{"formula": "orthorhombic Mg-Zn-Ga compound Mg8ZnGa2", "sg": "Immm", "xc": "r²SCAN", "maximum ρλ over the transport axes [×10⁻¹⁶ Ω m²]": 16.5}
{"formula": "Mg2Ni3Si Laves phase", "xc": "r²SCAN", "maximum ρλ over the transport axes [×10⁻¹⁶ Ω m²]": 26.8}